crystal, space group, method, result
trigonal BaLaAu₂Sn₂, "P-3m1, No. 164", r²SCAN, barium 5p occupation number per atom 6.0; Ba 5p-band center vs. EF (occupied states) -13.78 eV; lanthanum 5d occupation number per atom 2.1; La 5d-band center vs. EF (occupied states) -2.47 eV; lanthanum 4f occupation number per atom 0.2; La 4f-band center vs. EF (occupied states) -1.72 eV
monoclinic C₁₀H₆Br₂Cl₄CuN₂, "C2/c, No. 15", r2SCAN+rVV10, n-type DOS effective mass 12 m_0; effective conduction band density of states (300 K) 1.1e+21 per cm³; E(next same-spin CB) − E(lowest CB) 0.00 eV; effective mass (holes) 11 m_0; hole density-of-states effective mass 8.0 m_0; hole effective density of states (Nv) at 300 K 5.6e+20 per cm³